Computed values

HSE run on intermetallic Zr3Ni [Cmcm], (1 0 0) slab, 8.0 Å thick finished: calculated bandgap = 0.00 eV
HSE03 run on lanthanum silver aluminum germanide (La3AgAl3Ge2) [P-62m], (10-10) slab, 12.6 Å thick finished: calculated bandgap = 0.00 eV
GGA-PBEsol run on AgSn5 [Cmmm], (010) surface, 14.7 Å film finished: calculated bandgap = 0.00 eV
rVV10 run on Sn4TiS9Se [Cm] (remark: doubtful: the gap is so narrow that the bands may be crossed or inverted) finished: calculated bandgap = 0.07 eV
r²SCAN run on intermetallic SrCu2Sn2 [P-1] finished: calculated bandgap = 0.00 eV
evGW@r2SCAN run on Na2WO4 [R-3] (remark: doubtful: the k-mesh, or the interpolation on it, may be too coarse) finished: calculated bandgap = 7.73 eV
HSE run on In3P2As [Cc], (0 1 0) slab, 18.9 Å thick finished: calculated bandgap = 1.43 eV
r2SCAN+rVV10 run on intermetallic Cu3In2 [P-3m1], (0001) slab, 16.1 Å thick finished: calculated bandgap = 0.00 eV
PBEsol+DMFT run on MgRh2Zn3 [P21/m] finished: calculated bandgap = 0.00 eV
HSE run on intermetallic NiCu4Al2 [Cm], (0 1 0) slab, 8.9 Å thick finished: calculated bandgap = 0.00 eV
BEEF-vdW run on gallium aluminum antimonide (Ga2Al3Sb5) [I-4m2] finished: calculated bandgap = 0.78 eV
HSE run on lanthanum antimonide (LaSb) [P4/mmm] finished: calculated bandgap = 0.00 eV [experiment: LaSb (NaCl type, Fm-3m): band gap = 0 eV (a metal, no gap)]
r²SCAN run on strontium chromium manganese fluoride (SrCrMn2F8) [Cmmm], (1 0 0) slab, 7.0 Å thick (remark: not the ground state) finished: calculated bandgap = 0.85 eV
SCAN+rVV10 run on SnGe2SiTe4S4 [P2] finished: calculated bandgap = 0.76 eV
r2SCAN+rVV10 run on intermetallic Nb5Fe [C2/m] finished: calculated bandgap = 0.00 eV
r²SCAN run on HgSnSe [P3m1], (11-20) surface, 8.3 Å film finished: calculated bandgap = 1.24 eV